BaSbAsP in #5 by LAK (remark: doubtful: it includes the strain energy of another functional's geometry) -> energy of mixing from BaSbAs2 and BaSbP2 in the C2/m structure 10.37 meV/atom